rev-vdW-DF2 run on ordered Pd3In1.5Ga0.5Ti (Cmmm) finished: calculated band-gap energy = 0.0 eV